| Crystal | Space group | Case | Functional | Result | measured |
|---|---|---|---|---|---|
| BiRuF7 | #87 | - | r2SCAN+rVV10 | formation energy -2.2 eV per atom | - |
| Co3Si5 | #87 | - | r2SCAN | bulk modulus 211 GPa | - |
| Nb2SeS2 | #14 | - | r2SCAN+rVV10 | formation energy -1.2 eV per atom | - |
| CoPO4 | Pnma | - | r2SCAN+U | bulk modulus 64 GPa | - |
| In4C4PH12ClF12 | #216 | - | HSEsol | volume 11 Å³ per atom | - |
| Ba2WS5 | Cmcm | - | r2SCAN | volume 27 Å³ per atom | - |
| FeIr2Be (210) | #225 | - | r2SCAN | surface energy 2.9 J/m² | - |
| rubidium niobate | #99 | - | HSE06 | calculated band gap 3.1 eV | - |
| Co2N | Cmmm | double counting: fixed, bands: pbesol, kelvin: 600 | PBEsol+DMFT at 600 K with a fixed double counting | magnetic ions' share of the states at the poorer edge of the gap by DMFT, taken as 0 if there is no gap or a wide band sets it 0.00 % | - |
| Cs5Ge2TeS6 | P21/c | (11-1) surface | r2SCAN | surface energy 0.2 J/m² | - |
| germanium disulfide | #5 | - | HSE06 | calculated band gap 3.8 eV | GeS2 (amorphous): optical gap = 3.07 eV |
| Ti3Mn2N (0001) | #155 | - | r2SCAN | surface energy 2.2 J/m² | - |
| CaCuNiTe3 | #1 | - | r2SCAN | formation energy -0.6 eV per atom | - |
| ScGe3As5 | #156 | - | r2SCAN+rVV10 | density 5.21 g/cm³; energy above competing phases 39 meV/atom; cohesive energy 3.89 eV/atom; states at Fermi level 0.09 per eV per atom | - |
| La2NbAg | #51 | - | r2SCAN | volume 28 Å³ per atom | - |
| MgVSiO4 | #63 | - | r2SCAN | volume 11 Å³ per atom | - |